DFT results

Calculations on interstitial Re in NbC (No. 225) with PBEsol on r2SCAN geometries (remark: not checked against measurements; the ideal crystal is unstable in this method) yield a solution energy (against bulk Re) of 9.48 eV.